{"compound": "polar orthorhombic (Pca21) ZrO2", "system": "(011) film at -3% biaxial strain, uniform polarization reversal with the polar and spacer layers swapping roles", "method": "HSE06 on r²SCAN+rVV10 geometries", "remark": "not checked against measurements", "ΔEsw (switching barrier) [meV per formula unit]": 25.2}